Computed values

DFT-r2SCAN predicts that La7Pd2Zn (P4/mbm) has a plasma energy ħω_p of 1.94 eV, a Fermi velocity v_F (rms) of 2.22 ×10⁵ m/s, an electrical resistivity times electron MFP of 31.0 ×10⁻¹⁶ Ω m², a smallest principal plasma frequency of 1.72 eV, a largest principal value of ω_p of 2.32 eV and a product of resistivity and electron mean free path along the most favourable axis of 23.1 ×10⁻¹⁶ Ω m².

r2SCAN+rVV10 predicts that LaO (Fddd) has a plasma energy ħω_p of 0.32 eV, a Fermi velocity v_F (rms) of 1.42 ×10⁵ m/s, an electrical resistivity times electron MFP of 770 ×10⁻¹⁶ Ω m², a smallest principal plasma frequency of 0.26 eV, a largest principal value of ω_p of 0.39 eV and a product of resistivity and electron mean free path along the most favourable axis of 540 ×10⁻¹⁶ Ω m².